Computed values

With PET-OMat-S (machine-learned potential), we obtain for tetragonal HfZr4Zn5 (space group P4/mmm, #123) (uniaxial strain ε = +1.6% along [100]) a volume of 19 Å³/atom. With r2SCAN meta-GGA, we obtain for Al4As3Sb (space group I212121) a volume of 24 Å³/atom.